DFT results

Within DFT-LDA, 3-layer MoS₂ with AbA BcB CaC stacking (stacking read from the bottom up, capitals denote anions, doped in a symmetric double-gate geometry, carrier temperature 300 K, ions clamped, steps taken as upper minus lower vacuum after extrapolating each to halfway between the outermost atomic planes) (remark: the same calculation in r2SCAN+rVV10 missed its lab check) is found to have a potential jump when doped with 3×10¹³ e⁻/cm² of -74.3 mV.
WSe₂ (3 layers, stacking AbA/CaC/AbA) (stacking read from the bottom up, capitals denote anions, doped in a symmetric double-gate geometry, carrier temperature 300 K, ions clamped, steps taken as upper minus lower vacuum after extrapolating each to halfway between the outermost atomic planes) was studied in DFT-LDA (remark: the same calculation in r2SCAN+rVV10 missed its lab check), where its potential jump when doped with 3×10¹³ e⁻/cm² equals 0.0 mV.
Within rev-vdW-DF2 with spin-orbit coupling, a 0°-aligned heterobilayer with a MoS₂ bottom layer, a WS₂ top layer and the stacking sequence AbA BcB (sites lettered from the bottom, anions in capitals, strained to a common lattice, doped by two symmetric gates, carriers at 300 K, atoms held fixed, steps are vacuum above minus below, each extrapolated to the plane midway between the outermost atoms) (remark: the same calculation in r2SCAN+rVV10 missed its lab check) is found to have a potential jump when doped with 3×10¹³ e⁻/cm² of 107.1 mV.
parallel-stacked bilayer MoSi₂N₄ (AbBcBbA BcCaCcB) (stacking read from the bottom up, capitals denote anions, doped in a symmetric double-gate geometry, carrier temperature 300 K, ions clamped, steps taken as upper minus lower vacuum after extrapolating each to halfway between the outermost atomic planes) was studied in r2SCAN+rVV10 (remark: this method missed its lab check), where its potential jump when doped with 3×10¹³ e⁻/cm² equals 17.0 mV.
an AbA CaC-stacked parallel heterobilayer of MoSe₂ atop WSe₂ (sites lettered from the bottom, anions in capitals, strained to a common lattice, doped by two symmetric gates, carriers at 300 K, atoms held fixed, steps are vacuum above minus below, each extrapolated to the plane midway between the outermost atoms) was studied in r2SCAN+rVV10 (remark: this method missed its lab check), where its potential jump when doped with 3×10¹³ e⁻/cm² equals -185.2 mV.
4-layer MoSe₂ with AbA BcB AbA BcB stacking (stacking read from the bottom up, capitals denote anions, doped in a symmetric double-gate geometry, carrier temperature 300 K, ions clamped, steps taken as upper minus lower vacuum after extrapolating each to halfway between the outermost atomic planes) was studied in rev-vdW-DF2 (remark: the same calculation in r2SCAN+rVV10 missed its lab check), where its potential jump when doped with 3×10¹³ e⁻/cm² equals -37.1 mV.
Within rev-vdW-DF2, the AbA–BcB stacking of bilayer MoSSe with its S-Mo-Se sheets in S-to-S contact (stacking read from the bottom up, capitals denote anions, doped in a symmetric double-gate geometry, carrier temperature 300 K, ions clamped, steps taken as upper minus lower vacuum after extrapolating each to halfway between the outermost atomic planes) (remark: the same calculation in r2SCAN+rVV10 missed its lab check) is found to have a potential jump when doped with 3×10¹³ e⁻/cm² of -28.0 mV.
a 4-layer stack of H-MoTe2 in AbA BcB CaC AbA stacking (stacking read from the bottom up, capitals denote anions, doped in a symmetric double-gate geometry, carrier temperature 300 K, ions clamped, steps taken as upper minus lower vacuum after extrapolating each to halfway between the outermost atomic planes) was studied in rev-vdW-DF2 (remark: the same calculation in r2SCAN+rVV10 missed its lab check), where its potential jump when doped with 3×10¹³ e⁻/cm² equals -48.1 mV.